{"compound": "Y2Pt6Si", "space_group": "C2/m", "method": "PET-MAD-S 1.6 (machine-learned potential)", "G_H [GPa]": 52.36, "E_VRH [GPa]": 141.4, "polycrystalline Poisson's ratio ν (Hill average)": 0.350, "isotropic aggregate V_P [km/s]": 3.979, "transverse sound velocity v_t of the polycrystalline aggregate [km/s]": 1.912, "θ_D from the mean sound velocity [K]": 245.4}
{"compound": "Ca4Ir4RuAu3", "space_group": "P2/m", "method": "PET-OMat-S (machine-learned potential)", "G_H [GPa]": 46.18, "E_VRH [GPa]": 122.6, "largest normal-mode wavenumber at the simulation cell's Brillouin-zone center [cm⁻¹]": 224.8, "excess enthalpy over a mechanical mixture of Imma CaIrAu and Imma CaIrRu [meV atom⁻¹]": -11.45, "polycrystalline Poisson's ratio ν (Hill average)": 0.327, "isotropic aggregate V_P [km/s]": 3.924}
{"compound": "LaNi2Ga5", "space_group": "Immm", "method": "PET-OMat-S (machine-learned potential)", "G_H [GPa]": 43.76, "E_VRH [GPa]": 112.3, "largest normal-mode wavenumber at the simulation cell's Brillouin-zone center [cm⁻¹]": 310.6, "polycrystalline Poisson's ratio ν (Hill average)": 0.283, "isotropic aggregate V_P [km/s]": 4.463, "transverse sound velocity v_t of the polycrystalline aggregate [km/s]": 2.454}
{"compound": "BaMgPt2In", "space_group": "I-4m2", "method": "PET-OMat-S (machine-learned potential)", "G_H [GPa]": 22.45, "E_VRH [GPa]": 60.83, "elastic stiffness coefficient c11 [GPa]": 90.55, "elastic stiffness coefficient c12 [GPa]": 49.13, "elastic stiffness coefficient c13 [GPa]": 62.46, "elastic stiffness coefficient c33 [GPa]": 108.0}
{"compound": "Al3BAs3P", "space_group": "Cm", "method": "PET-MAD-S 1.6 (machine-learned potential)", "G_H [GPa]": 54.49, "E_VRH [GPa]": 133.5, "largest normal-mode wavenumber at the simulation cell's Brillouin-zone center [cm⁻¹]": 627.2, "excess enthalpy over a mechanical mixture of Cm Al3BAs4 and Cm Al3BP4 [meV atom⁻¹]": -10.22, "polycrystalline Poisson's ratio ν (Hill average)": 0.225, "Vickers hardness (empirical model) [GPa]": 8.227}
{"compound": "Co3PtPd2", "space_group": "C2/m", "method": "MACE-MPA-0 (machine-learned potential)", "G_H [GPa]": 79.47, "E_VRH [GPa]": 210.7, "polycrystalline Poisson's ratio ν (Hill average)": 0.326, "isotropic aggregate V_P [km/s]": 5.063, "transverse sound velocity v_t of the polycrystalline aggregate [km/s]": 2.572, "θ_D from the mean sound velocity [K]": 360.7}
{"compound": "MgCdHg2S4", "space_group": "I-42m", "method": "PET-OMAD-S (machine-learned potential)", "G_H [GPa]": 16.51, "E_VRH [GPa]": 45.26, "elastic stiffness coefficient c11 [GPa]": 71.30, "elastic stiffness coefficient c12 [GPa]": 52.67, "elastic stiffness coefficient c13 [GPa]": 52.13, "elastic stiffness coefficient c33 [GPa]": 68.07}
{"compound": "BaGeAs2", "space_group": "I-42d", "method": "PBEsol", "G_H [GPa]": 18.08, "E_VRH [GPa]": 47.63, "elastic stiffness coefficient c11 [GPa]": 92.42, "elastic stiffness coefficient c12 [GPa]": 47.91, "elastic stiffness coefficient c13 [GPa]": 26.11, "elastic stiffness coefficient c33 [GPa]": 44.36}